RPBE ΔSCF on r2SCAN+rVV10 geometries run on adsorbate-free Co (0001) facet, surface Co atom (bonded to 9 Co, and to N of the adsorbate; 0.2 Å above the adsorbate-free surface's top heavy atom) beside intact adsorbed N2, surface coverage 1.19 nm⁻² (remark: about the mean of a spin-split line) finished: ΔBE(Co 2p3/2) vs. the substrate peak = 0.03 eV